DFT results

AlGa2InSb4 strained by +1.4% was studied in VASP (HSE06, coarse mesh), where its bimolecular recombination coefficient B equals 0.896 10⁻¹⁰ cm³/s, its log10 of the direct Auger recombination coefficient for holes equals -28.56 cm⁶/s and its height of the lowest X or L conduction-band minimum equals 0.137 eV.

Within VASP (mBJ), AlIn3Sb4 strained by −1.3% is found to have a bimolecular recombination coefficient B of 0.806 10⁻¹⁰ cm³/s, a base-10 logarithm of the direct electron Auger coefficient of -29.73 cm⁶/s, a log10 of the direct Auger recombination coefficient for holes of -28.95 cm⁶/s and a height of the lowest X or L conduction-band minimum of 0.252 eV.